According to TASK on r²SCAN geometries, MgZnO2 (Pmc21) with Ge on 12.5% of the Zn sites (2.6×10²¹ cm⁻³) (ordered alloy, periodic array of neutral dopants, at the undoped r2SCAN lattice, site symmetry m, no spin-orbit coupling) (remark: not checked against measurements; the host is distorted throughout the cell; another form is close in energy, and other methods may prefer it) has a mean energy of the Ge p level in the conduction band above the valence band edge of 6.42 eV, a bottom of the Ge p level in the conduction band (above the valence band edge) of 6.05 eV, a top of the Ge p level in the conduction band above the valence band edge of 7.36 eV, an occupancy of the Ge-derived p level in the CB of 0.0 % and a share on Ge of the Ge p level in the conduction band of 31 %.